Simulation summary

orthorhombic ordered Sn0.25Ge0.5Si0.25O2 (Cmm2), substitutional Bi impurity at the Ge site (site 1 of 2), 1 out of 4 / MACE-MPA-0 (machine-learned potential) / substitutional energy: 3.33 eV
tetragonal Ge2CO2 (I-4m2), neutral Ge vacancy, 25-atom supercell, referenced to the pure elements / vdW-DF-cx (remark: doubtful: it includes the strain energy of another functional's geometry) / formation energy: 7.62 eV
GaSb3Se2Te4, sheet / GGA-PBE (remark: doubtful) / electron affinity: 4.73 eV
tetragonal MgPbO2 (P4mm), neutral Mg vacancy (site 1 of 3), 24 atoms per supercell / vdW-DF-cx / calculated width of the largest electronic gap close to E_F: 1.360 eV / calculated ε(lowest unoccupied) − ε(highest occupied): 0.000 eV
3R-MoSe2 (R3m), 2D slab, thickness of 3 layers / optB88-vdW (remark: doubtful) / ionization potential (IP): 5.19 eV
(11-20) rhombohedral RuIr surface (R-3m), 5.4 Å slab / GGA-PBE / work function Φ: 4.82 eV
(11-20) rhombohedral YScO3 surface (R3c), 5.5 Å slab / GGA-PBEsol / mean distance to the closest neighbouring atom: 2.067 Å / separation of the film's two opposite outermost atomic planes: 4.507 Å / separation of the closest pair of atoms: 1.989 Å
wurtzite GaN (P63mc), neutral N vacancy, 36-atom cell, Ga-rich / PET-OMat-S (machine-learned potential) / formation energy: 1.78 eV
BaSrTi2O6 (I4mm), As substituting for O (5-fold site), 4.17% As / DFT-LDA / net spin magnetic moment per cell: 1 μB / largest single-site spin moment (m_max): 0.599 μB
monoclinic Bi3SbSe3Te3 (Cm), 2D slab, thickness of 2 layers / PBE+D3(BJ) (remark: doubtful) / electron affinity: 4.63 eV
ZrSiO4, thin (110)-oriented layer, ~9 Å thick, outermost O replaced by Se / GGA-PBEsol / ionization potential (IP): 5.39 eV
InGa2Al3As6 (Cm), (010) surface, 12.2 Å film / HSE06@PBE / calculated lowest direct bandgap: 1.878 eV
ZrTiSi2 (Pmc21), (010) surface, 5.1 Å film / PET-OMat-S (machine-learned potential) / surface energy γ: 2.13 J/m2
tetragonal FePt2Ni (P4/mmm) / DFT-LDA / density of states within about 0.2 eV of the Fermi energy: 1.193 states/eV per atom / mean Fermi speed: 3.231 10⁵ m/s / spin polarization near E_F: -37.69 % / largest single-site spin moment (m_max): 2.892 μB
rocksalt MgSe / GGA-PBE / cell volume per atom: 20.8 Å³/atom
hexagonal InS (P6_3/mmc), 2D slab, thickness of 3 layers / PBE+D3 / electron affinity: 4.97 eV